DFT results

Al2CS in R3m, +2% uniaxial strain along [11-20], other dimensions held | DFT (LDA) | E_strain: 3.839 meV/atom | uniaxial normal stress (compression negative): 4.444 GPa
Al3GaP4 in P-43m, +1.6% (111) biaxial strain, out-of-plane dimension fixed | GFN1-xTB (tight binding) | E_strain: 5.351 meV/atom | average in-plane stress (σxx + σyy)/2 (tensile > 0): 2.459 GPa
AcH2 in Fm-3m, under uniaxial strain of -0.75% in the [111] direction | SevenNet-l3i5 (machine-learned potential) | E_strain: 0.075 meV/atom | uniaxial normal stress (compression negative): -0.196 GPa
CoNiO3 in R-3, -1.5% biaxial strain in the (0001) plane | CHGNet 0.3.0 (machine-learned potential) | E_strain: 1.736 meV/atom | average in-plane stress (σxx + σyy)/2 (tensile > 0): -2.085 GPa
CdSnO3 in C2/m, -2.4% uniaxial strain along [010] | DFT-PBE | E_strain: 4.750 meV/atom | uniaxial normal stress (compression negative): -4.261 GPa
hexagonal CdSe, -1.6% isotropic strain within the (11-20) plane | PET-OMAD-S (machine-learned potential) | E_strain: 2.970 meV/atom | average in-plane stress (σxx + σyy)/2 (tensile > 0): -1.024 GPa
GaAl4P5 in Cm, +2% isotropic strain within the (001) plane | PET-OMAD-S+D3(BJ) (machine-learned potential) | E_strain: 6.940 meV/atom | average in-plane stress (σxx + σyy)/2 (tensile > 0): 2.761 GPa
β-Ag2Te in P21/c, -4.5% biaxial strain in the (010) plane | DFT-r2SCAN | E_strain: 31.92 meV/atom | average in-plane stress (σxx + σyy)/2 (tensile > 0): -4.969 GPa
SnGe in Imm2, +2.4% (100) biaxial strain, out-of-plane dimension fixed | PET-MAD-S 1.6 (machine-learned potential) | E_strain: 11.37 meV/atom | average in-plane stress (σxx + σyy)/2 (tensile > 0): 2.523 GPa
CsAg3O2 in P-3m1, +0.8% isotropic strain within the (0001) plane | DFT-PBEsol | E_strain: 0.376 meV/atom | average in-plane stress (σxx + σyy)/2 (tensile > 0): 0.381 GPa
CuAu-ordered GaAlN2, +3% isotropic strain within the (110) plane | PET-OMat-S (machine-learned potential) | E_strain: 16.39 meV/atom | average in-plane stress (σxx + σyy)/2 (tensile > 0): 7.541 GPa
ZrTi3Si4 in P2_1/m, under uniaxial strain of +2.25% in the [010] direction | DFT-r2SCAN | E_strain: 4.874 meV/atom | uniaxial normal stress (compression negative): 4.682 GPa
ZnHfO3 in R3c, +1.5% shear strain between [11-20] and [0001] | PET-MAD-S 1.6 (machine-learned potential) | E_strain: 0.705 meV/atom | tangential stress: 1.266 GPa
Na2Ge2Se5 in Cmcm, -0.8% uniaxial strain along [010] | DFT-PBEsol | E_strain: 0.132 meV/atom | uniaxial normal stress (compression negative): -0.110 GPa
C, sheet, +2% uniaxial strain in its plane, at right angles to a shortest lattice vector | revPBE (remark: doubtful: the k-mesh, or the interpolation on it, may be too coarse) | E_strain: 9.009 meV/atom | uniaxial stress (tension positive): 6.243 N/m
CdZn3S4 in P3m1, under uniaxial strain of +1.2% in the [1-100] direction | PET-OMat-S (machine-learned potential) | E_strain: 0.733 meV/atom | uniaxial normal stress (compression negative): 0.900 GPa
Si3Sn in P-4m2, -0.8% isotropic strain within the (001) plane | GFN1-xTB (tight binding) | E_strain: 0.977 meV/atom | average in-plane stress (σxx + σyy)/2 (tensile > 0): -0.826 GPa
InGaAsSb in Pmm2, +1.2% isotropic strain within the (001) plane | PET-MAD-S 1.6 (machine-learned potential) | E_strain: 1.934 meV/atom | average in-plane stress (σxx + σyy)/2 (tensile > 0): 0.885 GPa
InAl3N4 in Cm, -1% uniaxial strain along [001] | PET-OMAD-S (machine-learned potential) | E_strain: 0.875 meV/atom | uniaxial normal stress (compression negative): -2.428 GPa
Mn6FeNi7 in P4/mmm, -4.5% (001) biaxial strain, out-of-plane dimension fixed | MEAM (force field) | E_strain: 52.39 meV/atom | average in-plane stress (σxx + σyy)/2 (tensile > 0): -17.76 GPa
In2AlN3 in P3m1, +2% isotropic strain within the (0001) plane | MACE-MPA-0+D3(BJ) (machine-learned potential) | E_strain: 8.104 meV/atom | average in-plane stress (σxx + σyy)/2 (tensile > 0): 4.580 GPa
MoAg in Cmmm, -2.4% isotropic strain within the (100) plane | DFT-PBEsol (remark: doubtful) | E_strain: 2.324 meV/atom
NaMgAs in P4/nmm, +2.4% (001) biaxial strain, out-of-plane dimension fixed | DFT-PBE | E_strain: 5.823 meV/atom | average in-plane stress (σxx + σyy)/2 (tensile > 0): 1.741 GPa
ZrTiO4 in Pmn2_1, -0.5% isotropic strain within the (001) plane | PET-OMat-S (machine-learned potential) | E_strain: 0.525 meV/atom | average in-plane stress (σxx + σyy)/2 (tensile > 0): -1.420 GPa
Li2NbBiO6 in R3, +3% biaxial strain in the (0001) plane | DFT-PBEsol | E_strain: 14.38 meV/atom | average in-plane stress (σxx + σyy)/2 (tensile > 0): 6.695 GPa
zinc-blende InAs, -2% isotropic strain within the (001) plane | r2SCAN+D4 | E_strain: 6.005 meV/atom | average in-plane stress (σxx + σyy)/2 (tensile > 0): -1.707 GPa
GaAlO3 in Pmn21, +0.5% biaxial strain in the (001) plane | DFT-PBEsol | E_strain: 0.025 meV/atom | average in-plane stress (σxx + σyy)/2 (tensile > 0): 0.664 GPa
Nb3WMo3 in R3m, +3% biaxial strain in the (0001) plane, other dimensions held | PET-OMAD-S (machine-learned potential) | E_strain: 40.00 meV/atom | average in-plane stress (σxx + σyy)/2 (tensile > 0): 12.00 GPa
rock-salt MgSe, +2.4% (111) biaxial strain, out-of-plane dimension fixed | MACE-MPA-0 (machine-learned potential) | E_strain: 10.83 meV/atom | average in-plane stress (σxx + σyy)/2 (tensile > 0): 3.294 GPa
CrFeCo2N4 in Cm, -1.5% (001) biaxial strain, out-of-plane dimension fixed | MACE-MPA-0 (machine-learned potential) | E_strain: 2.813 meV/atom | average in-plane stress (σxx + σyy)/2 (tensile > 0): -3.228 GPa
fcc Cu, +1.6% uniaxial deformation along [110], cell otherwise fixed | PET-OMat-S (machine-learned potential) | E_strain: 2.043 meV/atom | uniaxial normal stress (compression negative): 3.348 GPa
4H-Ge, +1% isotropic strain within the (0001) plane | DFT-PBEsol | E_strain: 2.142 meV/atom | average in-plane stress (σxx + σyy)/2 (tensile > 0): 1.418 GPa